DFT results

Calculations on trigonal ordered In$_{0.75}$Ga$_{0.25}$P in P3m1 (+2% [1$\bar{1}$00] uniaxial strain) with r2SCAN meta-GGA yield a mean lateral strain ε$_{lat}$ of -0.500 %.

With DFT (PBEsol), we obtain for rhombohedral Mg$_{2}$O$_{6}$SiSn in R3 (-1.5% [0001] uniaxial strain) a mean lateral strain ε$_{lat}$ of 0.242 %.

With DFT (PBEsol), we obtain for hexagonal cesium tungsten oxide (CsW$_{3}$O$_{9}$) in P6/mmm (+1% [0001] uniaxial strain) a mean lateral strain ε$_{lat}$ of -0.078 %.

Calculations on rhombohedral ordered PbS$_{0.75}$Se$_{0.25}$ in R$\bar{3}$m (-2.4% [0001] uniaxial strain) with DFT (PBE) yield a mean lateral strain ε$_{lat}$ of 0.815 %.

Calculations on tetragonal lead tin oxide (PbSnO$_{2}$) in P4mm (+1% [110] uniaxial strain) with rev-vdW-DF2 yield a mean lateral strain ε$_{lat}$ of -0.286 %.

Calculations on h-boron nitride (+3.6% [1$\bar{1}$00] uniaxial strain) with rev-vdW-DF2 yield a mean lateral strain ε$_{lat}$ of -0.270 %.

With DFT (PBEsol), we obtain for CoO$_{2}$Pt delafossite (+3% [0001] uniaxial strain) a mean lateral strain ε$_{lat}$ of -0.852 %.

Calculations on Cd3MgSe3Te in P3m1 (+0.5% uniaxial strain along [11-20]) with DFT (PBEsol) yield a mean lateral strain ε$_{lat}$ of -0.180 %.

Calculations on rhombohedral Ru$_{2}$Ir$_{2}$Co intermetallic in R3m (+1.5% [0001] uniaxial strain) with DFT (PBEsol) yield a mean lateral strain ε$_{lat}$ of -0.254 %.

With DFT (PBE), we obtain for PdO2 in I41/amd (-1% uniaxial strain along [001]) a mean lateral strain ε$_{lat}$ of 0.162 %.

Calculations on tetragonal Ge (germanium) in P4$_{3}$2$_{1}$2 (+0.75% [110] uniaxial strain) with DFT (PBE) yield a mean lateral strain ε$_{lat}$ of -0.199 %.

Calculations on CdZn4SSe4 in R3m (+0.75% uniaxial strain along [0001]) with DFT (PBE) yield a mean lateral strain ε$_{lat}$ of -0.191 %.

Calculations on tetragonal FeCo$_{3}$PtNi$_{3}$ intermetallic in P4mm (+1% [001] uniaxial strain) with DFT (PBE) yield a mean lateral strain ε$_{lat}$ of -0.351 %.

Calculations on smithsonite (ZnCO3) in R-3c (-3.6% uniaxial strain along [0001]) with DFT (PBEsol) yield a mean lateral strain ε$_{lat}$ of 0.819 %.

Calculations on tetragonal strontium zirconium tin oxide (Sr$_{2}$ZrSnO$_{6}$) in I4/m (+0.8% [001] uniaxial strain) with DFT (PBEsol) yield a mean lateral strain ε$_{lat}$ of -0.228 %.

Calculations on monoclinic copper indium aluminum oxide (Cu$_{2}$InAlO$_{4}$) in C2/m (+1% [100] uniaxial strain) with DFT (PBEsol) (remark: doubtful) yield a mean lateral strain ε$_{lat}$ of -0.375 %.

With rev-vdW-DF2, we obtain for TaMoSe3Te in P3m1 (-1.5% uniaxial strain along [1-100]) a mean lateral strain ε$_{lat}$ of 0.353 %.

With DFT (PBEsol), we obtain for rhombohedral CNTaW in R3m (+3% [0001] uniaxial strain) a mean lateral strain ε$_{lat}$ of -0.793 %.

Calculations on β-tritin tetranitride (-1% [0001] uniaxial strain) with DFT (PBEsol) yield a mean lateral strain ε$_{lat}$ of 0.281 %.

Calculations on η-Hf3N2 in R-3m (+2% uniaxial strain along [0001]) with DFT (PBE) yield a mean lateral strain ε$_{lat}$ of -0.464 %.

Calculations on trigonal manganese iron selenide (MnFeSe$_{2}$) in P$\bar{3}$m1 (-2.4% [0001] uniaxial strain) with DFT (PBE) yield a mean lateral strain ε$_{lat}$ of 0.721 %.

With DFT (PBEsol), we obtain for hexagonal CoAg intermetallic in P$\bar{6}$m2 (-2.4% [1$\bar{1}$00] uniaxial strain) a mean lateral strain ε$_{lat}$ of 0.879 %.

With r2SCAN meta-GGA, we obtain for rhombohedral ordered Sn$_{0.75}$Si$_{0.25}$O$_{2}$ in R$\bar{3}$ (+1% [11$\bar{2}$0] uniaxial strain) a mean lateral strain ε$_{lat}$ of -0.268 %.

With DFT (PBEsol), we obtain for hexagonal ordered W$_{0.8}$Mo$_{0.2}$N in P$\bar{6}$m2 (+3% [0001] uniaxial strain) a mean lateral strain ε$_{lat}$ of -0.861 %.